Calculated properties

the reaction CH3CH* → CH2CH* + H* on Ir(111) by harmonic transition-state theory on optB88-vdW//rev-vdW-DF2 (remark: the same calculation in rev-vdW-DF2 missed its lab check on barriers) -> log10(k_f/s⁻¹) at 200 °C 9.2, log10(k_f/s⁻¹) at 300 °C 9.8, log10(k_f/s⁻¹) at 400 °C 10.3, log10 of the site-normalized backward rate constant in s⁻¹ at unit coverages, 300 °C 7.1
the reaction Al(N(CH3)2)(CH3)2* → Al(N(CH3)2)(CH3)* + CH3* on Mo(111) by harmonic transition-state theory on RPBE//rev-vdW-DF2 (remark: the saddle has no imaginary mode on a rigid slab) -> log10(k_f/s⁻¹) at 200 °C 7.4, log10(k_f/s⁻¹) at 300 °C 8.2, log10(k_f/s⁻¹) at 400 °C 8.9, log10 of the site-normalized backward rate constant in s⁻¹ at unit coverages, 300 °C 8.1, log10 of the reaction probability per gas-surface collision at 300 °C 0.0
NH3* dissociation to NH2* and H* on the Ru(0001) surface at a Cp precoverage of 1.3 nm⁻², surface cell area 1.59 nm² by harmonic transition-state theory on RPBE//rev-vdW-DF2 -> log10(k_f/s⁻¹) at 200 °C 1.3, log10(k_f/s⁻¹) at 300 °C 3.3, log10(k_f/s⁻¹) at 400 °C 4.8, log10 of the site-normalized backward rate constant in s⁻¹ at unit coverages, 300 °C 2.1
Rh–O bond cleavage in adsorbed RhO on Rh(211), leaving Rh* and O* by harmonic transition-state theory on r2SCAN+rVV10//rev-vdW-DF2 (remark: the same calculation in rev-vdW-DF2 missed its lab check on barriers; the slab's lower magnetic state isn't used) -> log10(k_f/s⁻¹) at 200 °C 5.6, log10(k_f/s⁻¹) at 300 °C 6.9, log10(k_f/s⁻¹) at 400 °C 7.8, log10 of the site-normalized backward rate constant in s⁻¹ at unit coverages, 300 °C 8.4
reaction TiBr4* + H* → TiBr3* + HBr* on Si-terminated C54-TiSi2(111) by harmonic transition-state theory on r2SCAN+rVV10//rev-vdW-DF2 (remark: the same calculation in rev-vdW-DF2 missed its lab check on barriers) -> log10 of the forward rate constant in s⁻¹ at 200 °C, per site at unit coverages 0.1, log10 of the forward rate constant in s⁻¹ at 300 °C, per site at unit coverages 2.5, log10 of the forward rate constant in s⁻¹ at 400 °C, per site at unit coverages 4.1, log10 of the site-normalized backward rate constant in s⁻¹ at unit coverages, 300 °C 10.2